Simulation summary

When Zr3Ta2Ga3 [P63/mcm] is calculated with r2SCAN meta-GGA, the quadrupole coupling size (Ta) is 1088 MHz, the highest NQR line (Ta) is 233 MHz, the field gradient Vzz (Ga) is 4.91 ×10²¹ V/m², the field gradient's asymmetry (Ga) is 0.30, the quadrupole coupling size (Ga) is 20.3 MHz and the highest NQR line (Ga) is 10.3 MHz. When Rb3Cu2CoF9 [Cm] is calculated with r²SCAN+U, the computed least direct gap is 0.71 eV.